Simulation summary

Within HSE06, Rh3GeBi2(100) surface [Cmc21, No. 36] (17.4 Å thin film) (remark: doubtful: it includes the strain energy of another functional's geometry) is found to have a surface formation energy of 0.83 J m-2.